crystal	space group	case	functional	remark	result
Mg2In2SeS4	P-3m1	-	r2SCAN+rVV10	-	calculated band gap 0.93 eV
AlBa3HO4	I4/mcm	atoms: as cut	G₀W₀@r2SCAN	-	calculated band gap by G0W0 5.88 eV
NaAlS2	R-3m	-	HSE06 hybrid DFT	-	calculated band gap 3.56 eV
Al2BeSiO6	C2	-	HSE06 hybrid DFT	-	calculated least direct gap 7.01 eV
NaCaCuSi	Pmn21	(101) surface	r2SCAN meta-GGA	-	surface energy 0.52 J/m2
kesterite SnBeCu2Se4(1 0 2)	-	-	r2SCAN meta-GGA	may be polar	surface energy 0.49 J/m2
Ni2Si3P3	R-3	-	r2SCAN meta-GGA	-	density 4.03 g/cm³; energy above competing phases 104 meV/atom; cohesive energy 4.44 eV/atom; states at Fermi level 0.12 per eV per atom
Li4Lu5Zr10N20	C2/m	-	DFT (PBEsol)	-	shear modulus 78 GPa; Young's modulus 197 GPa